Cd6Zn2Se5Te3 in P3m1, Sb substituting for Se (site 2 of 5), 1 in 15
functional: r2SCAN
lattice constant a: 4.362 Å
lattice constant c: 28.93 Å
mean distance from the doped site to its 4 nearest neighbours: 2.744 Å
change in volume per atom: 0.763 %

AuAl in P-31m, Sn replacing Al, substituted fraction x = 1/18
functional: r2SCAN
lattice constant a: 7.427 Å
lattice constant c: 4.820 Å
mean distance from the doped site to its 5 nearest neighbours: 2.762 Å
change in volume per atom: 2.042 %

In3PAs2 in Imm2
functional: r2SCAN
lattice constant a: 4.273 Å
lattice constant b: 12.81 Å
lattice constant c: 6.036 Å
density: 5.278 g/cm³
mean distance to the nearest neighbour: 2.588 Å
shortest distance between two atoms: 2.561 Å

Hf2Zr3Se7Te3 in P1, P replacing Se (site 4 of 7), substituted fraction x = 1/14
functional: r²SCAN+D3(BJ)
lattice constant a: 3.809 Å
lattice constant b: 9.260 Å
lattice constant c: 11.91 Å
mean distance from the doped site to its 3 nearest neighbours: 2.532 Å
change in volume per atom: -1.390 %

D0c Pt3Al
functional: r2SCAN
lattice constant a: 5.472 Å
lattice constant c: 7.882 Å

Zr3Zn3N in Fd-3m, Ta substituting for Zr, 1 in 12
functional: r2SCAN
lattice constant a: 12.04 Å
mean distance from the doped site to its 2 nearest neighbours: 2.165 Å
change in volume per atom: -0.938 %

Pt2Si in P-62m
functional: r2SCAN
lattice constant a: 6.475 Å
lattice constant c: 3.611 Å
lab value: a = 6.436, c = 3.569 Å (β, Fe2P type)

orthorhombic barium silicide, F replacing Si (site 1 of 3), doped with 3.12% fluorine
functional: r2SCAN
lattice constant a: 8.892 Å
lattice constant b: 6.784 Å
lattice constant c: 11.69 Å
mean distance from the doped site to its 3 nearest neighbours: 2.591 Å
change in volume per atom: -0.505 %

CoCu in P3m1, Ni replacing Cu (site 4 of 4), doped with 25% nickel
functional: r2SCAN
lattice constant a: 2.487 Å
lattice constant c: 16.38 Å
mean distance from the doped site to its 12 nearest neighbours: 2.490 Å
change in volume per atom: -1.315 %

ZrSn2S2Se4 in P3m1
functional: r²SCAN+D3(BJ)
lattice constant a: 3.767 Å
lattice constant c: 18.33 Å

CuAl4 in R-3m
functional: r2SCAN
lattice constant a: 2.799 Å
lattice constant c: 33.00 Å
density: 3.814 g/cm³
mean distance to the nearest neighbour: 2.669 Å
shortest distance between two atoms: 2.582 Å

ferroelectric lithium metatantalate in R3c, Te replacing Ta, doped with 7.14% tellurium
functional: r2SCAN
lattice constant a: 5.141 Å
lattice constant c: 13.82 Å
mean distance from the doped site to its 6 nearest neighbours: 2.044 Å
change in volume per atom: 0.325 %

KNaGdTaO5 in P4/nmm, F replacing O (4-fold site), substituted fraction x = 1/20
functional: PBEsol
lattice constant a: 5.674 Å
lattice constant c: 8.245 Å
mean distance from the doped site to its nearest neighbour: 2.089 Å
change in volume per atom: 1.546 %

HgZn3S4 in Amm2
functional: PBEsol
lattice constant a: 3.868 Å
lattice constant b: 7.770 Å
lattice constant c: 11.02 Å
density: 5.267 g/cm³
mean distance to the nearest neighbour: 2.348 Å
mean distance from Zn to its 4 nearest neighbours: 2.341 Å

Sn4PtS9Se in Cm, Pb replacing Sn (site 4 of 4), doped with 25% lead
functional: HSE06+D3
lattice constant a: 22.31 Å
lattice constant b: 3.669 Å
lattice constant c: 8.772 Å
mean distance from the doped site to its 6 nearest neighbours: 2.640 Å
change in volume per atom: 1.122 %

BaSrRu2O6 in I-42m, Bi substituting for Ru, 1 in 6
functional: r2SCAN
lattice constant a: 5.687 Å
lattice constant c: 8.183 Å
mean distance from the doped site to its 6 nearest neighbours: 2.246 Å
change in volume per atom: 5.234 %

W3Rh5 in Amm2, Re replacing W (site 1 of 3), substituted fraction x = 1/12
functional: r2SCAN
lattice constant a: 4.386 Å
lattice constant b: 5.460 Å
lattice constant c: 9.566 Å
mean distance from the doped site to its 12 nearest neighbours: 2.715 Å
change in volume per atom: -0.224 %

Zr5Sb3S in P63/mcm, Pb replacing Sb, substituted fraction x = 1/12
functional: r2SCAN
lattice constant a: 8.483 Å
lattice constant c: 6.082 Å
mean distance from the doped site to its 13 nearest neighbours: 3.239 Å
change in volume per atom: 0.306 %

Ba2H2O2ClI in P3m1, Se substituting for Cl, 1 in 4
functional: r2SCAN
lattice constant a: 4.485 Å
lattice constant c: 11.24 Å
mean distance from the doped site to its 13 nearest neighbours: 3.407 Å
change in volume per atom: 1.281 %

cubic tin(IV) oxide in Pa-3, Y replacing Sn, substituted fraction x = 1/8
functional: r2SCAN
lattice constant a: 5.159 Å
mean distance from the doped site to its 6 nearest neighbours: 2.255 Å
change in volume per atom: 3.394 %

Sc4Se3S in Cmmm
functional: r2SCAN
lattice constant a: 7.665 Å
lattice constant b: 10.82 Å
lattice constant c: 3.806 Å

CsF2 in I4/mmm, K substituting for Cs, 12.5% K
functional: r2SCAN
lattice constant a: 4.117 Å
lattice constant c: 7.259 Å
mean distance from the doped site to its 2 nearest neighbours: 2.759 Å
change in volume per atom: -3.346 %

Fe2Pt3 in Fdd2
functional: PBEsol
lattice constant a: 9.218 Å
lattice constant b: 12.94 Å
lattice constant c: 4.698 Å
density: 16.52 g/cm³
mean distance to the nearest neighbour: 2.546 Å
shortest distance between two atoms: 2.532 Å

Cd2Si2PAs3 in C2
functional: r2SCAN
lattice constant a: 12.24 Å
lattice constant b: 5.884 Å
lattice constant c: 5.844 Å
density: 4.790 g/cm³
mean distance to the nearest neighbour: 2.379 Å
β of the conventional cell: 117.9 °

CoCuSnBi in P3m1
functional: r2SCAN
lattice constant a: 4.085 Å
lattice constant c: 5.168 Å

Cd4Zn4Se7Te in P3m1, In replacing Cd (site 3 of 4), substituted fraction x = 1/12
functional: r2SCAN
lattice constant a: 4.185 Å
lattice constant c: 28.07 Å
mean distance from the doped site to its 4 nearest neighbours: 2.778 Å
change in volume per atom: 0.704 %

B-tantalum(V) oxide in C2/c, Ir replacing Ta, doped with 25% iridium
functional: r2SCAN
lattice constant a: 12.82 Å
lattice constant b: 4.817 Å
lattice constant c: 5.475 Å
mean distance from the doped site to its 6 nearest neighbours: 1.956 Å
change in volume per atom: -1.627 %

ScCu5Ga7 in Cm, Al replacing Ga (next to 4 Cu, 9 Ga and 1 Sc), substituted fraction x = 1/14
functional: r2SCAN
lattice constant a: 9.845 Å
lattice constant b: 8.647 Å
lattice constant c: 5.111 Å
mean distance from the doped site to its 14 nearest neighbours: 2.862 Å
change in volume per atom: -0.149 %

La2Cu3Ga4Al in P-4m2, Hf replacing La, substituted fraction x = 1/8
functional: r2SCAN
lattice constant a: 4.186 Å
lattice constant c: 10.44 Å
mean distance from the doped site to its 16 nearest neighbours: 3.199 Å
change in volume per atom: -2.297 %

MnFePt3Ni3 in P-4m2, Li substituting for Mn, 1 in 4
functional: PBEsol
lattice constant a: 3.682 Å
lattice constant c: 7.441 Å
mean distance from the doped site to its 12 nearest neighbours: 2.660 Å
change in volume per atom: -0.659 %

PtAu2Zn in P4mm, Al replacing Zn, doped with 12.5% aluminum
functional: r2SCAN
lattice constant a: 2.884 Å
lattice constant c: 7.659 Å
mean distance from the doped site to its 12 nearest neighbours: 2.746 Å
change in volume per atom: 0.137 %

Hf4InC2Te in Amm2
functional: r2SCAN
lattice constant a: 13.93 Å
lattice constant b: 3.407 Å
lattice constant c: 5.906 Å
density: 11.61 g/cm³
mean distance to the nearest neighbour: 2.478 Å
mean distance from In to its 6 nearest neighbours: 3.141 Å